At the DFT-r2SCAN level, interstitial Ni in SrMg8Ga4 (I4/mmm) shows a ΔV on adding one Ni atom of 15.7 Å3 and a change in total magnetic moment of the cell on adding one Ni atom of 0.00 Bohr magnetons.
At the DFT-r2SCAN level, a Ni interstitial in orthorhombic Fe14MnSi (Cmmm, orthorhombic) shows a ΔV on adding one Ni atom of 22.5 Å3 and a change in total magnetic moment of the cell on adding one Ni atom of 3.51 Bohr magnetons.
According to DFT-r2SCAN, interstitial Ni in ScNiP (Pnma) has a ΔV on adding one Ni atom of 14.9 Å3 and a change in total magnetic moment of the cell on adding one Ni atom of 0.00 Bohr magnetons.
At the DFT-r2SCAN level, a Ni interstitial in rutile (TiO2) shows a ΔV on adding one Ni atom of 11.4 Å3 and a change in total magnetic moment of the cell on adding one Ni atom of 2.56 Bohr magnetons.
According to r2SCAN+rVV10, a Ni interstitial in tetragonal In3BiTe4 (I4/mmm, tetragonal) has a ΔV on adding one Ni atom of 13.8 Å3 and a change in total magnetic moment of the cell on adding one Ni atom of 0.00 Bohr magnetons.
At the DFT-r2SCAN level, a Ni interstitial in cubic Zn3N2 (Ia-3, cubic) shows a ΔV on adding one Ni atom of 11.6 Å3 and a change in total magnetic moment of the cell on adding one Ni atom of 0.00 Bohr magnetons.
At the DFT-r2SCAN level, a Ni interstitial in tetragonal ZnPd15Th4 (P4/mmm, tetragonal) shows a ΔV on adding one Ni atom of 16.2 Å3 and a change in total magnetic moment of the cell on adding one Ni atom of 0.00 Bohr magnetons.
According to DFT-r2SCAN, a Ni interstitial in cubic Ga5CuO8 (F-43m, cubic) has a ΔV on adding one Ni atom of 17.0 Å3 and a change in total magnetic moment of the cell on adding one Ni atom of 0.18 Bohr magnetons.
According to DFT-r2SCAN, a Ni interstitial in orthorhombic MnGeN2 (Pna21, orthorhombic) has a ΔV on adding one Ni atom of 11.6 Å3 and a change in total magnetic moment of the cell on adding one Ni atom of 0.00 Bohr magnetons.
At the DFT-r2SCAN level, a Ni interstitial in orthorhombic GaGdO3 (Pnma, orthorhombic) shows a ΔV on adding one Ni atom of 19.8 Å3 and a change in total magnetic moment of the cell on adding one Ni atom of 0.00 Bohr magnetons.